First-principles data

PET-MAD-S 1.6 (machine-learned potential) predicts that Ba₂Zn₂AsSbF₂ (No. 99) has a bulk modulus of 48 GPa.

SevenNet-l3i5 (machine-learned potential) predicts that the barium zirconium arsenide BaZrAs₂ (No. 194) has a bulk modulus of 67 GPa.

DFT (PBEsol) gives the Ca-Ag-Sn compound CaAg₆Sn₂ (No. 123) a bulk modulus of 77 GPa.

DFT (PBEsol) gives the sodium lutetium silver chloride NaLuAg₂Cl₆ (No. 146) (at 6 GPa) a bulk modulus of 59 GPa.

HSE06 hybrid DFT gives LiGe₂P₃ (No. 44) a bulk modulus of 61 GPa.

r2SCAN meta-GGA predicts that the cobalt carbide Co₂C (No. 60) (on the lattice of Co2N) has a bulk modulus of 293 GPa.

HSE06 hybrid DFT predicts that the La-Lu-Sn compound La₂LuSn₂ (No. 71) (on the lattice of La2ScSn2) has a bulk modulus of 68 GPa.

r2SCAN meta-GGA predicts that HfTiNbGa (P4mm) has a bulk modulus of 128 GPa.

PET-OMat-S (machine-learned potential) predicts that the tantalum tungsten titanium carbide Ta₂W₃TiC₆ (No. 99) has a bulk modulus of 322 GPa.

DFT (PBEsol) predicts that Heusler FeCo₂Ga has a bulk modulus of 217 GPa.

PET-MAD-S 1.6 (machine-learned potential) gives AgGa₂S₃I (No. 8) a bulk modulus of 39 GPa.

r2SCAN meta-GGA predicts that Hg2Tl4SeO (P2/m) (remark: doubtful: it relaxed to a cell whose proportions differ from the given one's by over 8%) has a bulk modulus of 16 GPa.

PET-MAD-S 1.6+D3(BJ) (machine-learned potential) predicts that InSiGe2C3N (Pm) has a bulk modulus of 184 GPa.

DFT (PBEsol) gives Mg₃SnPb₂As₃Sb₃ (No. 8) (on the lattice of Cd3SnPb2As3Sb3) a bulk modulus of 35 GPa.

HSE06 hybrid DFT gives the Pt-Cu-Al compound Pt₂CuAl (No. 65) a bulk modulus of 207 GPa.

DFT (PBEsol) gives the V-Rh compound VRh (No. 51) (on the lattice of TaRh) a bulk modulus of 114 GPa.